With RPBE on r2SCAN geometries, we obtain for antimony incorporated on the silicon sublattice in titanium carbosilicide (Ti₃SiC₂) (P6₃/mmc, hexagonal) (remark: not checked against measurements) a defect formation energy of dissolved Sb, chemical potentials fixed by bulk Sb and bulk Si of 0.43 eV.
Calculations on Si on Os's site in OsAl (Pm-3m) with optB86b-vdW on r2SCAN geometries (remark: not checked against measurements) yield a defect formation energy of dissolved Si, chemical potentials fixed by bulk Si and bulk Os of 0.72 eV.
With RPBE on r2SCAN geometries, we obtain for iron incorporated on the silicon sublattice in nickel disilicide (NiSi₂) (Fm3̄m, cubic) (rich limits from the elemental reference phases or the onset of spontaneous vacancy formation, neglecting secondary compound phases) (remark: not checked against measurements) a dissolution energy of Fe from bulk Fe (Ni-rich) of -0.25 eV and a dissolution energy of Fe from bulk Fe (Si-rich) of 0.22 eV.
Calculations on cobalt incorporated on the silicon sublattice in dipalladium silicide (Pd₂Si) (P6̄2m, hexagonal) (most favorable crystallographically distinct site, rich conditions limited only by the pure elements or spontaneous vacancies, no other intermetallics or compounds included) with PBEsol on r2SCAN geometries (remark: not checked against measurements) yield a dissolution energy of Co from bulk Co (Pd-rich) of 0.71 eV and a dissolution energy of Co from bulk Co (Si-rich) of 3.01 eV.
Calculations on nickel incorporated on the nitrogen sublattice in niobium(III) nitride (NbN) (P6̄m2, hexagonal) with optB86b-vdW on r2SCAN geometries (remark: not checked against measurements) yield a Ni impurity formation energy, referenced to bulk Ni and N₂ of 7.20 eV.
With r2SCAN+rVV10 on rescaled r2SCAN geometries, we obtain for O bound to the Si vacancy in tantalum disilicide (TaSi₂) (P6₂22, hexagonal) (O coordinated by 1 Si, vacancy formation energy included, O referenced to gas-phase O₂ and removed Si to elemental Si) (remark: not checked against measurements) an E_sol (no ZPE) of 0.18 eV and a zero-point-corrected dissolution energy (zero-point term from r²SCAN) of 0.21 eV.
Calculations on nickel incorporated on the aluminum sublattice in gold dialuminide (AuAl₂) (Fm3̄m, cubic) with optB86b-vdW on r2SCAN geometries (remark: not checked against measurements) yield a defect formation energy of dissolved Ni, chemical potentials fixed by bulk Ni and bulk Al of 1.11 eV.
Calculations on germanium incorporated on the nitrogen sublattice in molybdenum mononitride (MoN) (Pnma, orthorhombic) with RPBE on r2SCAN geometries (remark: not checked against measurements; the perfect host can distort, which makes this less sure) yield a Ge impurity formation energy, referenced to bulk Ge and N₂ of 4.41 eV.
With DD-PBE0 on r2SCAN geometries, we obtain for silver interstitial in amorphous AlN (-1 charge state, Fermi level at the middle of the gap, averaged over supercells using the most stable site in each) (remark: not checked against measurements; a learned potential made the glass) a solution energy relative to an isolated Ag atom of 0.72 eV.
Calculations on interstitial vanadium in moly disilicide (MoSi₂) (I4/mmm, tetragonal) with r²SCAN (remark: not checked against measurements; may not be converged with the cell's size) yield an E_sol(V) vs. bulk V of 5.89 eV.
Calculations on one Ar atom in Na₂Si₂O₅ in non-crystalline form (at the minimum-energy site of one simulation cell, centre 2.26 Å from the closest atom of the guest-free glass, closest contact Ar···Na = 2.73 Å) with PBE0-D3(BJ) on r2SCAN+rVV10 geometries (remark: not checked against measurements; a learned potential made the glass; bonds of the glass change) yield an E_sol (vs. free gas, < 0 if bound) of 0.09 eV.
Calculations on iron incorporated on the nickel sublattice in trinickel silicide (Ni₃Si) (Pm3̄m, cubic) (rich limits from the elemental reference phases or the onset of spontaneous vacancy formation, neglecting secondary compound phases) with RPBE on r2SCAN geometries (remark: not checked against measurements) yield a dissolution energy of Fe from bulk Fe (Ni-rich) of 0.52 eV and a dissolution energy of Fe from bulk Fe (Si-rich) of -0.05 eV.
With r²SCAN, we obtain for Zn on Si's site in NbSi2 (P6222) (rich limits set by the pure elements or spontaneous vacancies, ignoring other compounds) (remark: not checked against measurements) a dissolution energy of Zn from bulk Zn (Nb-rich) of 0.03 eV and a dissolution energy of Zn from bulk Zn (Si-rich) of 0.83 eV.
With RPBE on r2SCAN geometries, we obtain for Nb on Si's site in TiSi (Pnma) (remark: not checked against measurements) a defect formation energy of dissolved Nb, chemical potentials fixed by bulk Nb and bulk Si of 3.11 eV.
Calculations on one Ne atom in GeS₂ in non-crystalline form (at the minimum-energy site of one simulation cell, centre 3.13 Å from the closest atom of the guest-free glass, closest contact Ne···S = 3.15 Å) with rev-vdW-DF2 on r2SCAN+rVV10 geometries (remark: not checked against measurements; a learned potential made the glass) yield an E_sol (vs. free gas, < 0 if bound) of -0.06 eV.
With optB86b-vdW on r2SCAN geometries, we obtain for Cr on Hf's site in Hf (P63/mmc) (remark: not checked against measurements) an E_sol(Cr) vs. bulk Cr of 1.21 eV.